DFT results

When the band of the Hf-Cl stretch of Cl bonded to Hf (one mode per cell) at the reacting site after the step B-O-H* + HfCl4 → B-O-HfCl3* + HCl (earlier: BCl3 binds at O-H and loses Cl as HCl, then H2O replaces the grafted group's Cl with OH, releasing HCl (twice)) on hydroxylated α-cristobalite SiO₂(101) (single silanols, 4.9 OH/nm²) (1.6 nm² per periodic cell) is calculated with DFT (PBEsol) (remark: not checked against measurements; the product may have lower forms; less sure, as it couples to atoms that were held), the infrared intensity (per cell, field normal to the surface) is 1.6 km/mol.